Calculated properties

With PBEsol ΔSCF on r²SCAN+rVV10 geometries, we obtain for a surface Ni atom (bonded to 6 Al and 4 Ni, and to 2 C of the adsorbate; 0.1 Å above the adsorbate-free surface's top heavy atom) beside intact adsorbed C2H4 on clean (110) surface of NiAl (adsorbate coverage of 1.08 per nm²) (remark: its lab check passed, but had no case like this) a core-level Ni 2p3/2 binding energy (from the Fermi level, calibrated to one measured line) of 853.11 eV and a core-level Ni 2p3/2 binding-energy shift (relative to the substrate's own line) of 0.24 eV.
With PBEsol ΔSCF on r²SCAN+rVV10 geometries, we obtain for a surface Ni atom (bonded to 4 Si, and to Cl of the adsorbate; 0.1 Å above the adsorbate-free surface's top heavy atom) beside reacted BCl3 (split into BCl2 (on Ni and Si) and Cl (on Si)) on bare, unpassivated NiSi(010) (space group No. 62, Pnma setting, b shortest) (adsorbate coverage of 0.89 per nm²) (remark: its lab check passed, but had no case like this; the thin slab distorts; the surface is metastable, as it has a lower form; its calibration, in a metal, may not carry over; other products may be lower) a core-level Ni 2p3/2 binding energy (from the Fermi level, calibrated to one measured line) of 852.72 eV.
Calculations on a Ni atom (in C3NiO3; bonded to 3 C, and to 3 Ru of the surface) of the adsorbed product of the step Ni(CO)4 → Ni(CO)3* + CO* on clean Ru(0001) surface (adsorbate coverage of 0.99 per nm²) with RPBE ΔSCF on r²SCAN+rVV10 geometries (remark: its lab check passed, but had no case like this; its calibration, in a metal, may not carry over; the product may have lower forms; less sure for a transition metal in a compound) yield a core-level Ni 2p3/2 binding energy (from the Fermi level, calibrated to one measured line) of 852.66 eV.